Calculated properties

formula; space group; theory; enthalpy of formation [eV atom⁻¹]; expt.
Heusler Ru2HfSn; Fm-3m; HSE06, corrected for spin-orbit coupling; -0.88; -
monoclinic aluminium chloride; C2/m, monoclinic; hybrid DFT (HSE06); -1.66; formation enthalpy -704.2 kJ/mol (298.15 K)
trigonal cesium antimony bromide; P3̄m1, trigonal; DFT (LDA); -1.19; -
trigonal lead germanate; P3, trigonal; PBE+D3; -1.45; -
tetragonal CsPb₂Br₅; -; r²SCAN, corrected for spin-orbit coupling; -1.28; -
orthorhombic Na₂ZnSn₂S₆; Fdd2, orthorhombic; revPBE; -0.69; -
hexagonal YCo₃B₂; P6/mmm, hexagonal; r²SCANh; -0.32; -
orthorhombic ZnGeN2; Pna21; optB86b-vdW; -0.32; -
rutile manganese difluoride; -; hybrid DFT (HSE06); -2.92; formation enthalpy -189 kcal/mol (single crystal, 298 K)
defect stannite HgIn₂Te₄; -; hybrid DFT (HSE06); -0.42; -
rhombohedral scandium(III) chloride; R3̄, rhombohedral; optB86b-vdW; -2.36; formation enthalpy -925.1 kJ/mol (298 K)
spinel Mn ferrite; -; vdW-DF3-opt2; -1.50; formation enthalpy -1229 kJ/mol (298 K)